At the MACE-MPA-0 (machine-learned potential) level, the neutral N_i defect in PdCo3Si8 [Cmmm] (24-atom supercell, elemental reference states) shows an energy of formation of 0.4 eV.
At the PBEsol level, the neutral Vac_Ti defect in LaTiGe2 [Cmcm] (32-atom supercell, elemental reference states) shows an energy of formation of 2.2 eV.
According to MACE-MPA-0 (machine-learned potential), a neutral Zr vacancy in ZrTiN2 [P-6m2] (36-atom cell, from the pure elements) has an energy of formation of 3.3 eV.
According to LDA, the neutral Cu_i defect in zinc-blende indium monoarsenide [F-43m] (supercell of 32 atoms, under indium-rich conditions) (remark: doubtful: it includes the strain energy of another functional's geometry) has an energy of formation of 1.0 eV.
According to revPBE+D3, a neutral O vacancy in spinel ZnGa2O4 [Fd-3m] (28-atom cell, from the pure elements) (remark: doubtful: it includes the strain energy of another functional's geometry) has an energy of formation of 5.0 eV.
According to optB86b-vdW, a neutral Ti-on-Cu antisite in TiNiCu [I4mm] (27-atom cell, from the pure elements) (remark: doubtful: it includes the strain energy of another functional's geometry) has an energy of formation of 1.3 eV.
According to PBEsol, the neutral Vac_Ge defect (site 1 of 4) in Ge4Si [C2/m] (supercell of 30 atoms, under germanium-rich conditions) has an energy of formation of 2.8 eV.
According to PBEsol, the neutral Ge_Si defect in Sn2GeSiO8 [P2] (48-atom supercell, elemental reference states) has an energy of formation of 3.0 eV.
According to PET-OMat-S (machine-learned potential), the neutral Vac_C defect (site 1 of 6) in PbSi5C6 [P3m1] (36-atom supercell, elemental reference states) has an energy of formation of -2.7 eV.
At the r2SCAN level, the neutral Vac_Zn defect in Mg2ZnO3 [P-3m1] (24-atom supercell, elemental reference states) shows an energy of formation of 6.0 eV.
At the optB88-vdW level, the neutral Vac_S defect (site 1 of 4) in NbMo3S4Se4 [Pm] (24-atom supercell, elemental reference states) (remark: doubtful: it includes the strain energy of another functional's geometry) shows an energy of formation of 2.8 eV.
At the rev-vdW-DF2 level, a neutral Sb vacancy (site 3 of 3) in GeBiSb3Te7 [P3m1] (36-atom cell, from the pure elements) shows an energy of formation of 1.6 eV.
At the PBE level, the neutral Mg_i defect in Mg2SnSiN4 [I-4] (32-atom supercell, elemental reference states) (remark: doubtful: it includes the strain energy of another functional's geometry) shows an energy of formation of 5.4 eV.
According to r2SCAN+D3(BJ), the neutral Mo_Nb defect (site 1 of 2) in Nb2MoReS8 [Pmm2] (24-atom supercell, elemental reference states) has an energy of formation of 0.6 eV.
At the PBE level, the neutral Vac_Ni defect (site 2 of 2) in CoNi3Si8 [Pmmm] (24-atom supercell, elemental reference states) (remark: doubtful: it includes the strain energy of another functional's geometry) shows an energy of formation of 2.3 eV.
According to RPBE, the neutral C_Si defect (site 1 of 3) in SnSiC2 [P3m1] (36-atom supercell, elemental reference states) (remark: doubtful: it includes the strain energy of another functional's geometry) has an energy of formation of 4.4 eV.
At the r2SCAN level, the neutral Vac_O defect (next to 2 Ru and 1 W) in WRuO4 [P-42_1m] (24-atom supercell, elemental reference states) (remark: doubtful: the cell isn't fully relaxed) shows an energy of formation of 4.3 eV.
According to SevenNet-l3i5+D3(BJ) (machine-learned potential), the neutral Vac_Te defect in CdZnSeTe [R3m] (28-atom supercell, elemental reference states) has an energy of formation of 2.8 eV.
At the LDA level, a neutral Ti vacancy (next to 2 C and 4 N) in Ti2CN [P4/mmm] (32-atom cell, from the pure elements) (remark: doubtful: it includes the strain energy of another functional's geometry) shows an energy of formation of 6.1 eV.
At the MACE-MPA-0 (machine-learned potential) level, a neutral Ge-on-Te antisite (site 3 of 5) in Ge6SeTe5 [Cm] (36-atom cell, from the pure elements) shows an energy of formation of 1.1 eV.
At the PBE level, the neutral Vac_O defect (next to 1 Si) in Sn3SiO8 [C2/m] (36-atom supercell, elemental reference states) shows an energy of formation of 3.6 eV.
According to PET-MAD-S 1.6 (machine-learned potential), a neutral Pt vacancy in Pt [Fm-3m] (27-atom cell, from the pure elements) has an energy of formation of 0.6 eV. Experimentally, Pt (Fm-3m) has a vacancy formation energy of 1.51 eV (monovacancy formation enthalpy).
At the PBE level, the neutral Vac_O defect in CdSnMoO6 [P312] (27-atom supercell, elemental reference states) shows an energy of formation of 3.5 eV.
At the PET-OMat-S (machine-learned potential) level, the neutral H_i defect in aluminium antimonide (AlSb) [P3m1] ((0001) biaxial strain ε = +2.25%, 36-atom cell, Sb-rich limit) shows an energy of formation of 1.1 eV.